DFT results

CH2CHC adsorbed on Si-terminated TaSi2(10-12) by r²SCAN+rVV10//rev-vdW-DF2 (remark: the same calculation in rev-vdW-DF2 missed its lab check; the surface itself rearranges) => formation energy ΔE_f with respect to gaseous CH4 and H2 2.89 eV
two-atom system of uncharged Tc and Sn in free space, most stable electronic state found, E = 0 for the dissociated atoms by scalar-relativistic CCSD(T) (remark: not checked against measurements; less sure, as one determinant describes the pair poorly) => interaction energy at a separation of 1.4 Å 46.04 eV, interaction energy at a separation of 2 Å 1.141 eV
InGaZnO4 with an amorphous structure, O atom (bonded to 2 In, 1 Ga and 1 Zn; 3.26 Å from the defect) at an O vacancy (charge 0; the missing O was bonded to 3 In and 1 Ga; nearest metals In at 1.9 Å, In at 2.0 Å, In at 2.5 Å, Ga at 2.5 Å and Ga at 2.9 Å) by LAK on r²SCAN geometries (remark: such values missed their lab check; a learned potential made the glass) => NQCC C_Q for ¹⁷O -2.70 MHz
gas-phase reaction Cu(thd)2 → Cu(thd) + thd, thd: 2,2,6,6-tetramethyl-3,5-heptanedionato by PBE0-D3(BJ) => Cu-L bond length in the reactant (L = leaving ligand, bound through O) 1.903 Å, total Wiberg-Mayer bond order to the dissociating ligand 0.58, Q_Bader(L), L = leaving ligand, reactant geometry -0.63 e, unrelaxed electronic dissociation energy 409 kJ/mol